cubic MgPdPt₆ in Fm3̄m, neutral point defect Hᵢ, 32 atoms per supercell
functional: DFT (r2SCAN)
largest atomic shift in the host crystal: 0.065 Å

trigonal HgSb₂ in P3̄m1, neutral point defect Oᵢ, 27 atoms per supercell
functional: DFT (r2SCAN)
largest atomic shift in the host crystal: 0.919 Å

trigonal Ge₇V₁₀ in P3̄1m, neutral point defect Geᵢ, 34 atoms per supercell
functional: DFT (r2SCAN)
largest atomic shift in the host crystal: 0.150 Å

triclinic AsNiO₂ in P1, neutral point defect V_O (site 2 of 4), 32 atoms per supercell
functional: DFT (r2SCAN)
remark: not the ground state
largest atomic shift in the host crystal: 0.241 Å

triclinic GaIn₅S₃Se₃ in P1, neutral point defect Inᵢ, 36 atoms per supercell
functional: r2SCAN+D3(BJ)
largest atomic shift in the host crystal: 0.257 Å

Hf5Si4 in P-31m, neutral O interstitial, 54-atom cell
functional: DFT (r2SCAN)
largest atomic shift in the host crystal: 0.359 Å

orthorhombic H₃Na₂Rb in Immm, neutral point defect Hᵢ, 30 atoms per supercell
functional: DFT (r2SCAN)
largest atomic shift in the host crystal: 1.026 Å

Ni5Si in Cmmm, neutral N interstitial, 36-atom cell
functional: DFT (PBEsol)
largest atomic shift in the host crystal: 0.181 Å